Calculated properties

[DFT (PBEsol)] Ba₂SrZn [P4/mmm], Sr_Ba× center, 32-atom cell, from the pure elements: E_form = 0.02 eV
[r2SCAN meta-GGA] Mg2Si [P4/nmm], (100) surface, 10.3 Å film: surface energy σ = 0.86 J/m^2
[HISS] Ta₃WMn₂, (101) surface slab, about 12 Å thick ({310} on the underlying cubic axes), with Co for the outermost Mn: calculated Eg = 0.00 eV
[TASK] Sn3PtS8 [P-3m1]: hole effective mass mh* harmonically averaged over directions = 0.743 m_0